Computed values

We ran r2SCAN+rVV10 on rhombohedral Sc2N (R-3m, #166) and found that its intermediate principal plasma energy normalized to the largest is 1, its solar absorptance of a flat surface is 53 %, its daylight transmittance at a film thickness of 10 nm is 47 %, its plasmonic FOM (−Re ε/Im ε) at 633 nm is 0.00, its optical reflectivity at a wavelength of 633 nm is 48 % and its variation of reflectance R with polarisation at 633 nm is 14 points.

We ran r2SCAN on tetragonal MgAg5Al2 (I4/mmm, #139) and found that its ρ_calc is 7.65 g/cm^3, its energy relative to competing phases is 34 meV/atom and its DOS(E_F) is 0.21 per eV per atom.

When the (001) surface of Tc3Tl2S2 (C2/m) is calculated with r2SCAN+rVV10, the work function Φ is 4.62 eV.

When orthorhombic La2Cu2O5 (Pbam, #55) is calculated with r2SCAN+U, the shear modulus G is 59 GPa and the E-modulus is 154 GPa.

When hexagonal sodium zinc arsenate (P6_3, #173) is calculated with r2SCANh, the magnetization M is 0.00 Bohr magnetons per atom.

When tetragonal Ti4CO (I-4m2, #119) is calculated with r2SCAN, the ΔH_f is -1.35 eV/atom.

We ran r2SCAN+U, harmonic on orthorhombic ZnPt3O6 (Cmmm, #65) (element: Zn) and found that its RMS displacement of Zn along one axis at 298 K (r2SCAN+U) is 0.091 Å.

When orthorhombic germanium telluride (Pnma, #62) (temperature: 900, bands: hse06) is calculated with Boltzmann transport with scattering in proportion to the density of states (r2SCAN's bands fitted to HSE06's, with spin-orbit coupling), the S (undoped, T = 900 K, τ⁻¹ ∝ DOS) is -177 μV/K.

We ran r2SCAN on BiSc3Te2 (Immm) and found that its intrinsic resistivity at 300 K is 41.4 μΩ-cm.

We ran r2SCAN+U on NaBi2FeO6 (P21) and found that its computed minimum direct band gap is 1.47 eV.

When monoclinic Zr4N5 (C2/m, #12) is calculated with phonons alone in PBEsol, at 300 K, the electron MFP at 300 K is 4.8 nm.

When orthorhombic Lu3TaO7 (C222_1, #20) is calculated with r2SCAN with the gap of HSE06, with independent particles, the extinction coefficient k of the film at 365 nm is 0.00 and the n (film, λ = 365 nm) is 2.11.

When monoclinic Cr3S4 is calculated with r2SCAN, the bulk modulus is 76 GPa.

When HgSnAs2 (I-42d) (temperature: 300, grain: 20) is calculated with PBEsol, the PBEsol-BTE ratio of four-phonon to total scattering for heat-transporting modes at T = 300 K is 36.3 % and the PBEsol BTE phonon MFP at 50% thermal conductivity accumulation at 300 K is 34.2 nm.

We ran the Bethe-Salpeter equation for an X-ray absorption spectrum (on r2SCAN's bands) on monoclinic strontium selenate (P2_1/c, #14) (remark: at one of O's 4 sites) and found that its Bethe–Salpeter O 1s photoabsorption cross section at the lowest-energy peak is 3.19 Mb.

We ran HSE06 on Tl2BeCl4 (P21/m) and found that its computed minimum direct band gap is 4.62 eV and its computed SOC-corrected band gap is 4.29 eV.

When YMnGaO5 (Pbam) is calculated with r2SCAN, the ΔH_f is -2.71 eV/atom.

We ran r2SCAN on triclinic Ga2AlAsTe3 (P1, #1) and found that its magnetization M is 0.00 Bohr magnetons per atom.

When tetragonal Ag2CuSbS4 (I-42m, #121) is calculated with Boltzmann equation in r2SCAN, the fraction of the phonon thermal conductivity carried by interband tunneling at 300 K (r2SCAN BTE) is 15.00 % and the average frequency-normalised phonon broadening at 300 K at the r2SCAN level is 5.1 %.

We ran PBEsol on trigonal Fe3Co4Ge2 (P-3m1, #164) and found that its mean spin polarisation of the phonon-limited current is 85 %, its max. current spin polarization P_max over all directions (e–ph scattering only) is 96 %, its magnitude of the average transport spin polarization (electron–phonon scattering only) is 85 % and its minimum eigenvalue of the electron-phonon resistivity tensor ρ_e-ph at 300 K is 7.73 μΩ-cm.

We ran G0W0@r2SCAN (with r2SCAN's spin-orbit coupling added) on rhombohedral Ca4TeS3 (R3m, #160) and found that its smallest direct bandgap in single-shot GW (G₀W₀) with spin–orbit effects is 3.53 eV and its computed difference between the direct and fundamental band gaps (G0W0+SOC) is 0.00 eV.

We ran r2SCAN on hexagonal Hf5CuPb3(10-10) surface (P6_3/mcm, #193) and found that its work function Φ is 4.33 eV.

When monoclinic Y2Os3B5(2 0 -1) surface (C2, #5) is calculated with r2SCAN, the surface energy per unit area is 2.20 J/m^2.

When tetragonal NdGaSb2 (I-42d, #122) is calculated with r2SCAN+rVV10, the shear modulus G is 38 GPa and the E-modulus is 97 GPa.

When orthorhombic CaAg10Al2 (Immm, #71) is calculated with r2SCAN, the ρ_calc is 8.13 g/cm^3, the energy relative to competing phases is 28 meV/atom, the cohesive energy of the solid is 3.02 eV/atom and the DOS(E_F) is 0.33 per eV per atom.

We ran r2SCAN+U on tetragonal Cu2CdO4 (I4_1/a, #88) and found that its shear modulus G is 56 GPa and its E-modulus is 148 GPa.

We ran r2SCAN on tetragonal SrAlGeF(1 0 1) surface (P4/nmm, #129) and found that its surface energy per unit area is 0.74 J/m^2.

When orthorhombic ScHfSi2 (Amm2, #38) is calculated with r2SCAN, the ρ_calc is 6.68 g/cm^3, the energy relative to competing phases is 16 meV/atom, the cohesive energy of the solid is 5.78 eV/atom and the DOS(E_F) is 0.37 per eV per atom.

We ran r2SCAN on hexagonal MoRu3 (P6_3/mmc, #194) and found that its width of the energy window where the principal components of Re ε differ in sign is 0.00 eV, its CIELAB chroma C*_ab is 3, its L* is 83.9, its a* (redness/greenness) is 1, its b* (yellowness/blueness) is -3 and its smallest principal plasma frequency ħω_p is 5.28 eV.

When monoclinic Na2Mg2(SO4)3 (C2/c, #15) is calculated with HSE06, without spin-orbit coupling, the computed photodiode band gap is 7.47 eV.

We ran Boltzmann equation in the hybrid HSE06 on tetragonal SrCaMnO4 (I4mm, #107) (remark: without scattering by spins) and found that its highest-to-lowest directional ratio of lattice thermal conductivity κ_l at 300 K obtained by solving the BTE with HSE06 is 1.75, its κ_L along the lowest-κ direction at 300 K (HSE06, BTE) is 3.26 W m⁻¹ K⁻¹, its average lattice thermal conductivity at 300 K from the Boltzmann transport equation (HSE06) is 4.91 W m⁻¹ K⁻¹ and its isotropically averaged κ_ph for 50 nm grains at 300 K at the HSE06 level is 3.4 W m⁻¹ K⁻¹.

We ran r2SCAN+rVV10 on tetragonal Al2TeSe2 (I4_1md, #109) and found that its r2SCAN-BTE κ_l ∥ a at 300 K is 3.51 W m⁻¹ K⁻¹, its BTE-calculated b-direction phonon thermal conductivity κ_ph at 300 K in r2SCAN is 3.51 W m⁻¹ K⁻¹, its lattice thermal conductivity along [001] at 300 K obtained by solving the BTE with r2SCAN force constants is 3.83 W m⁻¹ K⁻¹, its mean free path above which phonons carry half of the heat at 300 K (Boltzmann transport, r²SCAN) is 160.4 nm, its mean κ_lat at 300 K with no phonon–isotope scattering (r2SCAN phonon BTE) is 3.69 W m⁻¹ K⁻¹ and its four-phonon contribution to the total scattering rate of heat-carrying phonons at 300 K (BTE, r2SCAN) is 12.6 %.